formula  symmetry  system  theory  remark  photoluminescence linewidth at 0 K for recombination of a valence-band hole with the defect in charge state 0 [eV]
C  No. 227  substitutional Rh (Rh<sub>C</sub>), spin-polarized, total moment 0 μB at charge state +1 and 1 μB at charge state 0  DFT-r2SCAN  such values missed their lab check  0.25